Computed values

Compound  Case  Functional  Remark  Onset energy of the oxygen K-edge NEXAFS spectrum at the 0.25 Mb level [eV]  E_centroid (O K-edge XAS, 528–548 eV) [eV]  O K-edge XANES peak energy (peak 1 of 3) [eV]  Position of the 2nd of 3 oxygen K-edge absorption peaks [eV]  Photon energy at the 3rd of 3 O K-edge absorption maxima [eV]
amorphous In-Ga-Zn oxide (In:Ga:Zn = 2:2:1)  O atom (neighbours In at 2.11 Å (which has 6 O), In at 2.16 Å (6 O), In at 2.27 Å (6 O), In at 2.39 Å (6 O)), defect-free, quenched sample 3, 1 eV broadening, energy scale calibrated to ZnO's measured peak  r2SCAN with half a core hole  such values missed their lab check; a learned potential made the glass  531.23  538.43  532.7  538.1  543.5